Crystal	Functional	Remark	Result
reaction AlCpCl* → AlCl* + (Cp)* on Al-terminated θ-CuAl2(001)	harmonic transition-state theory on optB88-vdW//rev-vdW-DF2	the same calculation in rev-vdW-DF2 missed its lab check on barriers; no saddle was found on the path	log10 kf(200 °C) in s⁻¹ 11.2; log10 kf(300 °C) in s⁻¹ 11.4; log10 kf(400 °C) in s⁻¹ 11.5; log10 of the reverse rate coefficient in s⁻¹ per surface site at 300 °C, for unit coverages of the reacting species 11.9
AlCl2I* -> AlClI* + Cl* on γ-TiAl(110) with Al termination	optB88-vdW//rev-vdW-DF2	this method puts whole depositions too far uphill	energy change of the surface reaction, each species adsorbed on its own 0.12 eV